Computed values

Formula & System & Theory & Remark & Result \\
\hline
hydroxylated (1-102) surface of α-Al$_{2}$O$_{3}$ at OH coverages of 4.1 nm⁻² (terminal) and 4.1 nm⁻² (bridging) & band of the rock of CH3 bonded to Si (the highest in wavenumber of 3 such; 3 modes per cell) at the reacting site after the step O-H* + SiMe3(NMe2) → O-SiMe3* + HNMe2, 1.2 nm² cell & PBEsol & not checked against measurements; the product may have lower forms & infrared intensity (per cell, field normal to the surface) 17 km/mol \\
bilayer of PtSSe (S-Pt-Se from the bottom) on PtSSe (Se-Pt-S from the bottom) midway between AcB CbA and AcB AcB stacking & sites lettered from the bottom, anions in capitals & LDA & not checked against measurements & energy relative to AcB CbA stacking -9.44 meV per unit cell; interlayer spacing between the facing atomic planes 2.734 Å \\
the reaction Ti(N(CH3)2)4* → Ti(CH3NCH2)(N(CH3)2)3* + H* on Si/Ti-terminated Ti5Si3(0001) & - & optB88-vdW//rev-vdW-DF2 & this method puts whole depositions too far uphill; the program warned about an electronic state & reaction energy (each species adsorbed separately) -1.01 eV \\
gas-phase reaction between WO$_{2}$Cl$_{2}$ and H$_{2}$S yielding the addition product WO(OH)(SH)Cl$_{2}$ & - & PW6B95-D3(BJ)//ωB97X-D3(BJ) & not checked against measurements & activation enthalpy at 298 K (from separated reactants, singlet path) 62.9 kJ/mol \\